Within r2SCAN+rVV10, a slab model of the orthorhombic Pca21 HfO₂ (101) surface (free-standing, 8 cation layers) (polar direction [001], 1×2 periodicity, OH⁻/H⁺ adsorbed on the positive/negative surface, 3 of each ion per 73 Å² cell) (remark: the same calculation in HSE06 missed its lab check; sensitive to the arrangement of H; the k-mesh can miss a band edge) is found to have a depth of the bulk valence band maximum below the vacuum level of the positive polar face of 6.62 eV and an IE from the bulk valence band edge (P⁻ face) of 5.79 eV.

a Pbcn Hf₀.₅Zr₀.₅O₂ (001) slab in vacuum (8 cation layers) (clean slab, Hf and Zr on alternating planes, indexed to a 5.0 × 5.7 × 5.2 Å bulk cell) was studied in r2SCAN+rVV10 (remark: the same calculation in HSE06 missed its lab check; the k-mesh can miss a band edge), where its ionization energy (IE) from the bulk VBM to the mean vacuum level of the two faces equals 7.49 eV.